DFT (r2SCAN) gives a free-standing 1.43 nm thick (11-20) film of Cu2Al3 (space group P-3m1) (7 atomic layers) (remark: not checked against measurements) a formation energy per atom relative to the parent bulk crystal at 0 K of 0.136 eV/atom and an excess energy per unit nominal surface area at 0 K of 1.08 J m⁻². PBE0-D3(BJ)/SMD//B3LYP-D4 predicts that the reaction H₂O₂ + GeF(OH)(GeH₃)₂ → H₂O + GeF(OH)(GeH₃)(OGeH₃) in aqueous solution (undissociated molecules at 1 mol/L in pure water, no explicit solvent) (remark: checked against only a few measurements) has a free-energy change ΔG from reactants to products at 25 °C of -359.4 kJ/mol. r²SCAN with semicore states predicts that an O atom (bonded to 2 Ga and 1 Zn at 1.82 to 2.06 Å) in a-Ga-Zn-O (cation ratio Ga:Zn = 1:1) (defect-free, quenched sample 4) (remark: such values missed their lab check; a learned potential made the glass) has a ¹⁷O quadrupole coupling constant (C_Q) of 6.01 MHz. r²SCAN ΔSCF on HSE06 geometries predicts that an In atom (bonded to 5 O at 2.05 to 2.15 Å; 2.3 Å from the defect's centre; 2.1 Å into the amorphous InGaZn4O7 from the interface) at an O vacancy (charge +2; 1.4 Å into the amorphous InGaZn4O7 from the interface) in a stack of amorphous Al₂O₃/amorphous InGaZn₄O₇ heterostructure (remark: atoms' shifts narrowly missed their lab check; one small model of the interface) has a ΔBE(In 3d) vs. the interior mean of defect-free amorphous InGaZn₄O₇ of 0.38 eV. DFT (r2SCAN) predicts that an As dangling bond (backed by one Al, one Ga and one In) with added OH near the interface of Al2O3 on As-terminated In0.5Ga0.5As(001) (1.1 Å into the In0.5Ga0.5As from interface 1, the upper As-terminated (001) face of In0.5Ga0.5As against Al2O3) (remark: one site in one model; the site was built around H, so may be tight; a lower structure may be missing; the passivant doesn't stay bonded at the defect; the defect moves or rebonds away from this site; not checked against measurements) has a passivation reaction energy (negative if exothermic) exchanging atoms with O₂ molecules and H₂ molecules at a Fermi level at mid-gap of In₀.₅Ga₀.₅As of -3.59 eV and a passivation reaction energy (negative if exothermic) from H₂O, releasing 1/2 H₂, Fermi level at mid-gap of In₀.₅Ga₀.₅As of -1.11 eV. hybrid DFT (HSE06) predicts that the Ag interstitial (Agᵢ) in β-Si₃N₄ (charge -2, spin 1/2, about Cs symmetry, nucleus: Si with 4 N at 1.67 to 1.74 Å, 5.55 Å from the atom with the most spin) (remark: this charge is never the stable one; the isotropic part lacks core polarization) has a Fermi-contact hyperfine coupling a for silicon-29 of -13.3 MHz and a ²⁹Si anisotropic hyperfine parameter b (with A∥ = a + 2b) of -0.81 MHz. r²SCAN on HSE06 geometries predicts that the vacancy-vacancy pair (V_O–V_O) in theta-Al₂O₃ (charge +1, spin 1/2, on the O site with 3 Al at a mean 1.83 Å and the O site with 3 Al at a mean 1.79 Å, about C1 symmetry, nucleus: O with 3 Al at 1.76 to 1.88 Å, 1.78 Å from the atom with the most spin) (remark: this charge is never the stable one; in a test radical the isotropic part was over 25% off the all-electron value) has an a_iso(¹⁷O) of -14.7 MHz and an axial component of the ¹⁷O hyperfine tensor, (A∥ − A_iso)/2 of -4.49 MHz. hybrid DFT (HSE06) predicts that Ir at the Ga position (Ir_Ga) in ZB GaAs (net spin 2 μB at charge 0 and 3 μB at charge -1) (remark: the spin is unsure; from an extrapolated curve; such barriers missed their lab check, and real ones can be far lower) has a height of the crossing point above the initial-state minimum in the configuration coordinate diagram, hole capture at q = -1 of 0.93 eV. DD-r²SCAN predicts that Zn on Si's site in 3C-SiC (space group F-43m) (net spin 3 μB at charge +1 and 2 μB at charge 0) (remark: such values missed their lab check) has a classical (Franck-Condon) emission energy for radiative electron capture at charge +1 of 1.77 eV, a vertical photoionisation energy for electron release from charge state 0 of 2.43 eV, an Eem for hole capture at q = 0 (vertical, if radiative) of 0.18 eV and a vertical absorption energy for exciting a valence band electron to the defect at charge +1 of 0.83 eV. DFT (r2SCAN) predicts that MgZnO2 (Pmc21) with Sn on 12.5% of the Zn sites (2.6×10²¹ cm⁻³) (ordered alloy, periodic array of neutral dopants, at the undoped r2SCAN lattice, site symmetry m) (remark: not checked against measurements; the host is distorted throughout the cell) has an interatomic distance from Sn averaged over its first nearest neighbors (1NN) of 2.283 angstrom, a shortest Sn nearest-neighbor distance of 2.112 angstrom, a longest Sn nearest-neighbor bond length of 2.783 angstrom, a Sn off-center displacement of 0.11 angstrom and an average nearest-neighbor distance of the replaced atom in the undoped crystal of 1.982 angstrom. DFT (r2SCAN) gives the Sc-vacancy pair (Sc_Hf–V_O) in ordered Hf₀.₅Zr₀.₅O₂ (space group Pc, No. 7) (polar orthorhombic phase, Hf and Zr in alternate (001) planes, charge +1, on the O site with 2 Hf at 2.04 to 2.13 Å and 1 Zr at 2.17 Å) a Bader atomic charge at a single O site (distance to defect centre: 2.0 Å) of -1.35 e, a Bader atomic charge at a single O site (distance to defect centre: 2.2 Å) of -1.36 e, a Bader atomic charge at a single O site (distance to defect centre: 2.3 Å) of -1.31 e, a Bader atomic charge at a single O site (distance to defect centre: 2.6 Å) of -1.33 e, a Bader atomic charge at a single O site (distance to defect centre: 2.7 Å) of -1.33 e and a Bader atomic charge at a single O site (distance to defect centre: 2.8 Å) of -1.34 e. hybrid DFT (HSE06) predicts that the Cd-vacancy pair (Cd_Ga–V_P) in cubic GaP (charge +1, spin 1/2, about Cs symmetry) (remark: this charge is never the stable one) has a net unpaired spin on all cadmium atoms combined of 0.13 electrons, a net unpaired spin on all gallium atoms combined of 0.63 electrons and a net unpaired spin on all phosphorus atoms combined of 0.24 electrons. DFT (r2SCAN) gives the vacancy-H pair (V_Si–Hᵢ) in low quartz (SiO₂) (in its lowest form at each charge) (remark: the supercell may bias an open shell's anisotropy; depends on the cell's size; not checked against measurements) a strain derivative of the formation energy in charge state 0 under tensile biaxial strain in the (001) plane of -96 meV/%, a dE_f/dε for uniaxial stress ∥ [100] (ε > 0 in tension, q = 0, min. over orientations) of -97 meV/% and a highest slope of formation energy vs. tensile strain among defect orientations, uniaxial stress along [100], charge 0 of 28 meV/%. optB88-vdW//rev-vdW-DF2 predicts that the reaction Al(Cp)* → Al* + (Cp)* on Al-terminated NiAl(100) (remark: the same calculation in rev-vdW-DF2 missed its lab check; an adsorbate's ring lies on the surface, and has nearly left its metal; the barrier may be far too high, as the path may not begin at the reactant's lowest pose) has a forward barrier Ea,fwd, referenced to the adsorbed reactant of 0.60 eV. DFT (r2SCAN) predicts that an O atom (bonded to 2 In and 1 Ga; 3.60 Å from the defect) at interstitial H (charge -1; as a hydroxyl; nearest metals Ga at 2.4 Å, Ga at 2.5 Å, In at 2.5 Å, Ga at 3.3 Å and Ga at 3.5 Å) in amorphous In-Ga-Zn oxide (In:Ga:Zn = 1:4:1) (remark: such values missed their lab check; a learned potential made the glass; the structure isn't a minimum in HSE06; metals trap two of the electrons, and in HSE06 such forms are almost never as stable as charge +1; includes a lasting rearrangement of the glass) has a ¹⁷O quadrupole coupling constant (C_Q) of 5.27 MHz and an asymmetry ηQ of the quadrupole coupling tensor of 0.62. hybrid DFT (HSE06) predicts that an O vacancy near the interface of amorphous La2O3 on amorphous SiO2 (1.5 Å into the amorphous SiO2 from interface 2, at a site bonded to 1 La + 2 Si) (remark: one site in one model; this method missed its lab check) has an isotropic Si-29 hyperfine coupling constant of the atom with the largest spin density, charge state +1 of -843.0 MHz. DFT (r2SCAN) predicts that Zn on Ga's site next to Zr on Ga's site in beta-Ga2O3 (space group C2/m) (in its lowest form at each charge) (remark: the supercell may bias an open shell's anisotropy; not checked against measurements) has a P_min (q = +1, EF at VBM), lowest principal value of the elastic dipole tensor Pij (P > 0 for expansion) of 9.1 eV, an elastic dipole tensor, middle principal component, q = +1, EF at VBM, positive if the defect expands the lattice of 13.2 eV and a P_max(q = +1, EF = E_VBM), largest eigenvalue of the elastic dipole tensor (positive = expansion) of 14.9 eV. LAK on r²SCAN geometries predicts that an O atom (bonded to 4 Zn at 1.92 to 1.97 Å) in a-In-Zn-O (cation ratio In:Zn = 1:5) (defect-free, quenched sample 4) (remark: such values missed their lab check; a learned potential made the glass) has a ¹⁷O quadrupole coupling constant (C_Q) of 1.50 MHz. r²SCAN with half a core hole predicts that an O atom (neighbours Zn at 1.93 Å (which has 4 O), Zn at 1.99 Å (4 O), In at 2.07 Å (6 O)) in a-In-Zn-O (cation ratio In:Zn = 5:1) (defect-free, quenched sample 2, 1 eV broadening, energy scale calibrated to ZnO's measured peak) (remark: such values missed their lab check; a learned potential made the glass) has an onset energy of the oxygen K-edge NEXAFS spectrum at the 0.25 Mb level of 531.12 eV, a centroid energy of the O K-edge absorption spectrum between 528 and 548 eV of 538.36 eV, an O K-edge XANES peak energy (peak 1 of 5) of 533.6 eV, an O K-edge absorption peak energy (2nd of 5 peaks) of 535.8 eV, a hν at O K-edge XAS peak 3 of 5 of 539.5 eV and an O K-edge XAS peak position (4th of 5 peaks) of 543.5 eV. ωB97X-D3(BJ) predicts that the gas-phase protolysis Ru(MeCp)2 + N2H4 → Ru(NH2NH)(MeCp) + MeCpH (MeCpH: 1-methylcyclopentadiene) has a reacting Ru-C bond length in reactant 1 of 2.16 angstrom, a Ru-C Mayer BO (reacting bond, reactant 1) of 2.42, a q_Hirshfeld(Ru) in the first reactant of 0.30 e, a length of the hydrogen–nitrogen bond that reacts in the second reactant of 1.02 angstrom and a Mayer bond order of the reacting H-N bond in the second reactant of 0.99. HSE06 on r²SCAN+rVV10 geometries predicts that rock salt ZnO with Se on 2.08% of the anion sites (stress-free, Zn48O47Se cell) (remark: not checked against measurements) has a highest occupied level relative to that of the wurtzite phase, aligned at the anions of 0.06 eV and a shift of the conduction band minimum from its wurtzite-phase value, referenced to the anions of 0.22 eV. r²SCAN+rVV10 predicts that H at the coherent interface of Cu(111) with two sheets of h-BN (most stable interstitial site, one solute atom per 0.66 nm², matched at 1:1 surface cells, rotated by 0°, BN strained by 0.7% and 0.7%) (remark: not checked against measurements; an idealized interface, with no sites tried inside the BN) has an E_seg vs. interstitial solute in bulk Cu (E_seg < 0: segregation favored) of -0.63 eV. hybrid DFT (HSE06) predicts that Os on Ti's site in tetragonal SrTiO3 (space group I4/mcm) (net spin 3 μB at charge +1 and 2 μB at charge 0) (remark: depends on the cell's size; may include a distortion of the host itself; such values missed their lab check) has a photoluminescence linewidth at 0 K for recombination of a valence-band hole with the defect in charge state 0 of 0.54 eV. r²SCAN with HSE06 band edges predicts that Pb at the Ga position (Pb_Ga) in ordered Ga₀.₈₇₅Al₀.₁₂₅As (space group F4̄3m, No. 216) (an ordered alloy, on the 4a site with 4 As neighbours at a mean 2.46 Å) (remark: this method missed its lab check on levels) has a zero-phonon energy for hole capture at a centre of charge 0 of 1.27 eV, a relaxation energy E_rel (hole capture, initial charge 0) of 0.14 eV, an average phonon energy for hole capture in charge state 0 of 24 meV, a lower limit on the Huang–Rhys factor for hole capture by a center of charge 0 of 5.7, a classical NMP hole-capture barrier (initial charge state 0) of 2.31 eV and a photoluminescence linewidth at 300 K for recombination of a valence-band hole with the defect in charge state 0 of 0.21 eV.